Nb diffusion along the Σ5(210)[001] STGB in fcc Rh was studied in DFT (r2SCAN) (remark: this method missed its lab check), where its energy of the substitutional Nb above the most stable state of Nb there equals 0.00 eV, its energy of the pair of substitutional Nb and a vacancy on Rh sites above the most stable state of Nb there equals 0.92 eV and its energy of the Nb interstitial or interstitialcy above the most stable state of Nb there equals 1.07 eV.